DFT results

lithium niobium oxide Li₇NbO₆ (R3), neutral interstitial Nb (Nbᵢ), 28-atom cell, from the pure elements; DFT-LDA (remark: doubtful: it includes the strain energy of another functional's geometry); defect formation energy 3.1 eV
Sc₆C₂PSe₃ (P1̄), neutral interstitial Sc (Scᵢ), 36-atom cell, from the pure elements; hybrid DFT (HSE06) (remark: doubtful: it includes the strain energy of another functional's geometry); defect formation energy 4.7 eV
yttrium chromium platinum silicide Y₂CrPt₃Si₄ (P4̄m2), neutral Pt vacancy (V_Pt) (5-fold site), 30-atom cell, from the pure elements; r2SCAN+rVV10; defect formation energy 3.0 eV
lanthanum bismuth telluride La₄BiTe₇ (P4̄m2), neutral Te vacancy (V_Te) (site 5 of 5), 24-atom cell, from the pure elements; MACE-MPA-0 (machine-learned potential); defect formation energy 3.1 eV
SrPd4Al8 (C2/m), neutral Al vacancy (10-fold site), 26-atom cell, from the pure elements; PET-OMAD-S (machine-learned potential); defect formation energy 1.6 eV
hafnium niobium tin sulfide HfNbSn₂S₈, neutral Sn vacancy (V_Sn) (site 2 of 2) in a sheet, 36-atom cell, from the pure elements; SOGGA (remark: doubtful: it includes the strain energy of another functional's geometry); defect formation energy 4.1 eV
Mg-Rh-Au-Cu compound Mg₄Rh₂AuCu (R3̄m), neutral Cu vacancy (V_Cu), 32-atom cell, from the pure elements; hybrid DFT (HSE06) (remark: doubtful: it includes the strain energy of another functional's geometry); defect formation energy 0.5 eV
YPt2Ge2 (P4/nmm), neutral Ge vacancy (5-fold site), 30-atom cell, from the pure elements; DFT (r2SCAN) (remark: doubtful: it includes the strain energy of another functional's geometry); defect formation energy 2.0 eV
MnSe (R-3m), neutral Mn vacancy (7-fold site), 24-atom cell, Se-rich; MACE-MPA-0 (machine-learned potential) (remark: not the ground state); defect formation energy -1.3 eV
manganese nitride Mn₆N (C2/m), neutral N vacancy (V_N), 28-atom cell, Mn-rich; DFT (r2SCAN) (remark: doubtful: the cells may be in different spin or electronic states, so their differences needn't come from the stated change); defect formation energy 2.9 eV
UAs (uranium monoarsenide) (Pm3̄m), neutral As vacancy (V_As), 32-atom cell, As-rich; DFT-LDA (remark: doubtful: it includes the strain energy of another functional's geometry); defect formation energy 3.0 eV
GaAl3P2As2 (P-4m2), neutral Al-on-Ga antisite, 32-atom cell, from the pure elements; hybrid DFT (HSE06) (remark: doubtful: it includes the strain energy of another functional's geometry); defect formation energy -0.4 eV
Hf-Ta-Nb compound HfTa₂Nb₂ (R3̄m), neutral Ta-on-Hf antisite (Ta_Hf), 35-atom cell, from the pure elements; optB88-vdW (remark: doubtful: it includes the strain energy of another functional's geometry); defect formation energy -0.1 eV
francium rubidium silver antimonide FrRb₂Ag₃Sb₂ (R3̄m), neutral Fr vacancy (V_Fr), 32-atom cell, from the pure elements; DFT (PBEsol); defect formation energy 2.0 eV
hafnium niobium titanium carbide Hf₃NbTi₂C₆ (C2/m), neutral Ti vacancy (V_Ti), 24-atom cell, from the pure elements; PET-OMat-S (machine-learned potential); defect formation energy 8.3 eV
scandium zinc chromium oxide ScZnCrO₄ (Imma), neutral Zn-on-Sc antisite (Zn_Sc), 28-atom cell, from the pure elements; SOGGA; defect formation energy 5.6 eV